Computed values

Ga2Te3Se2 [C2/m]; PET-OMAD-S+D3(BJ) (machine-learned potential) (remark: doubtful: the cell and its end members may not have kept one structure); ΔH_mix relative to Ga2Se5 (C2/m) and Ga2Te5 (C2/m) -0.941 meV per atom